## CoV₇ (I4/mmm, no. 139)
GGA-PBEsol results
bulk elastic modulus: 211 GPa